Calculated properties

## Zr₂CN(1 1 0) (#123), outermost layer Zr₂CN, subsurface Zr₂CN
r2SCAN results
work function φ: 2.86 eV

## delta′-SrSiO₃, small electron polaron
r2SCAN results
self-trapping energy: 0.17 eV
depth of the level below the bottom of the conduction band: 2.83 eV
structural distortion energy ΔE_dist: 2.66 eV

## KTb2CuS4 (Cmcm), (100) surface, ending in KTb2CuS4 over KTb2CuS4, from the bulk band edges
r2SCAN results
remark: 4f levels left out
EA: 3.33 eV

## Sc3Sb2Te (Immm), (001) surface, ending in half a plane of ScTe over Sb
r2SCAN+rVV10 results
work function φ: 3.36 eV

## Li₄NpO₅(0 0 1) (#87), outermost layer Li₄NpO₅, subsurface Li₄NpO₅
r2SCAN results
theoretical band gap at the surface: 1.50 eV

## 4H-SiC (#186), Si_{C}-C_{Si} associate
HSE06 results
spin magnetic moment in the +1 charge state: 1 μ_B
spin magnetic moment in the 0 charge state: 0 μ_B

## Li₈Nb₂O₉ (#2), Oᵢ defect
HSE06 results
double acceptor level (-/2-) above E_v: 2.42 eV
double acceptor level (-/2-) below E_c: 2.52 eV

## zinc-blende GaAs (#216), Mg_{Ga}-In_{Ga} associate
r2SCAN results
association energy for In_{Ga}⁰ + Mg_{Ga}⁻ -> (In_{Ga}–Mg_{Ga})⁻ (positive if bound): -0.01 eV